According to r2SCAN, a neutral missing Hf atom (v_Hf) (next to 3 Hf, 12 Mo and 1 Zr) in Hf3ZrMo8 (space group R3m) (supercell of 36 atoms) has a DOS near EF (about ±0.4 eV) of 0.673 states/eV per atom. According to PBE, a neutral H interstitial in Ti5MoIr6 (space group Pm) (24-atom cell) has a DOS near EF (about ±0.4 eV) of 0.701 states/eV per atom. According to PBEsol, fluorite-type lutetium dihydride (space group Fm-3m) has a DOS near EF (about ±0.4 eV) of 0.192 states/eV per atom. At the RPBE level, Ge substituting for Al (site 1 of 2) in ScAl3 (space group P4/mmm) (under -1.5% of biaxial strain in the (001) plane, 4.17% Ge) shows a DOS near EF (about ±0.4 eV) of 0.343 states/eV per atom. At the revPBE level, Sc2Hf2Cu3Ag (space group I4mm) shows a DOS near EF (about ±0.4 eV) of 1.000 states/eV per atom. At the SCAN level, a neutral Ge vacancy (site 4 of 6) in SnGe6C (space group P3m1) (32-atom cell) shows a DOS near EF (about ±0.4 eV) of 0.225 states/eV per atom. At the PBEsol level, Zr substituting for Nb (site 1 of 4) in TaNb4N5 (space group Amm2) (12.5% Zr) shows a DOS near EF (about ±0.4 eV) of 0.221 states/eV per atom. According to PBE, a Li substitutional on Au (Li_Au) in LaAuSn (space group P63mc) (16.7% Li-doped, under +1.2% (0001) epitaxial strain) has a DOS near EF (about ±0.4 eV) of 0.239 states/eV per atom. At the PBEsol level, a W substitutional on Mo (W_Mo) in MoFe2B4 (space group Immm) (1-in-5 replacement) shows a DOS near EF (about ±0.4 eV) of 0.538 states/eV per atom, a DOS spin polarization near EF of -47.99 %, a total spin magnetic moment of the cell of 6.585 μB and a highest spin magnetic moment among all atomic sites of 0.657 μB. At the PBE level, Si3C (space group P3m1) shows a DOS near EF (about ±0.4 eV) of 0.197 states/eV per atom. According to PBE+D3(BJ), a neutral S vacancy (site 4 of 4) in Mo3ReS8 (space group Imm2) (24-atom cell) has a DOS near EF (about ±0.4 eV) of 0.192 states/eV per atom. At the PBE+D3 level, a neutral missing Li atom (v_Li) (next to 4 Au and 4 Li) in Li3Au (space group Fm-3m) (supercell of 32 atoms) shows a DOS near EF (about ±0.4 eV) of 0.317 states/eV per atom.